Computed values

According to DD-r²SCAN, the V_{N}–Sn_{Ga} complex in hexagonal gallium(III) nitride (total magnetic moment 0 μB for q = +2 and 1 μB for q = +1) has a mass-weighted displacement ΔQ between the charge states (+2/+1) of 3.08 amu^½ Å and a largest displacement of an atom between the charge states (+2/+1) of 0.19 Å.

According to rev-vdW-DF2//r²SCAN+rVV10, adsorbed H2Se on amorphous SiO2 at an OH coverage of 4.1 groups per nm² (non-dissociative adsorption, θ = 0.69 nm⁻²) (remark: the same calculation in r2SCAN+rVV10 missed its lab check; one small patch, and a learned potential made the glass; the surface is metastable, as it has a lower form) has an adsorption energy (negative if bound) of -0.49 eV.

At the GGA-PBEsol level, nickel atoms randomly occupying silicon lattice sites in NiSi (nickel monosilicide) (Pnma) (3.1 defects per 100 lattice sites, i.e. 6% of the Si sublattice) (remark: a cell changed shape, which a film might not allow) shows a density of 6.27 g/cm³ and a volume change from the perfect crystal with as many sites (uncertain by 0.5 points or more) of -0.8 %.

At the optB88-vdW//rev-vdW-DF2 level, SiH2F adsorbed on Si-terminated C49-TiSi2(021) (axes a < c < b) (remark: the same calculation in rev-vdW-DF2 missed its lab check) shows a formation energy (against HF(g), SiH4(g) and H2(g)) of -2.01 eV.